Computed values

Calculations on the (110) surface of PbSe2 (space group Pa-3) (7.6 Å film) with TM yield a work function of 4.7 eV. Calculations on the (001) facet of Ag₄SnSe₅ (silver tin selenide) (space group I4/m) (d_slab = 10.9 Å) with DFT-HSE06 yield a work function of 5.1 eV. Calculations on the (010) surface of IrPdSi2 (space group P21/m) (7.0 Å film) with DFT-PBEsol yield a work function of 4.8 eV. Calculations on the (110) facet of TiRu₃RhAl₃ intermetallic (space group P4mm) (d_slab = 6.4 Å) with DFT-HSE06 yield a work function of 4.7 eV. With DFT-r2SCAN, we obtain for a substitutional gallium impurity at the silicon site (Ga_Si) in a sheet of SiS₂ (11.1% Ga substitution) a work function of 6.6 eV. With DFT (LDA), we obtain for the (010) facet of Ba₂CuZn intermetallic (space group Amm2) (d_slab = 14.0 Å) a work function of 1.4 eV. Calculations on the (110) surface of VAgAl2 (space group P4/mmm) (5.8 Å film) with vdW-DF-C09 (remark: doubtful) yield a work function of 4.1 eV. With optPBE-vdW, we obtain for AgTeSe₄(110) (space group P2/c) (d_slab = 7.9 Å) a work function of 5.1 eV. Calculations on the (112̄0) facet of PtPd₃ intermetallic (space group P6̄m2) (d_slab = 8.2 Å) with optB88-vdW yield a work function of 5.1 eV. With DFT-PBEsol, we obtain for the (110) facet of WIr₂Ga intermetallic (space group P4/mmm) (d_slab = 8.0 Å) a work function of 4.9 eV. Calculations on the (112̄0) facet of HfZrNb₂N₄ (hafnium zirconium niobium nitride) (space group P3m1) (d_slab = 7.6 Å) with r²SCAN+D3(BJ)-ATM yield a work function of 3.9 eV. With DFT-r2SCAN, we obtain for the (112̄0) facet of LaPtPdIn intermetallic (space group P6̄m2) (d_slab = 4.6 Å) a work function of 3.4 eV. With DFT-PBEsol, we obtain for a (001) film of TiPt4 (about 14 Å thick (on the ordered crystal's own axes), with Ir for the outermost Pt) a work function of 4.9 eV. Calculations on the (010) facet of Pt₅Al intermetallic (space group Cmmm) (d_slab = 11.7 Å) with DFT-PBEsol yield a work function of 5.5 eV. With r²SCAN+D3(BJ), we obtain for Ti₄CO(110) (space group I4₁md) (d_slab = 4.9 Å) a work function of 3.3 eV. With WC, we obtain for a thin (001)-oriented layer of CaPd₂Sn intermetallic (around 11 Å in thickness, indices relative to the ordered structure's axes) a work function of 2.9 eV.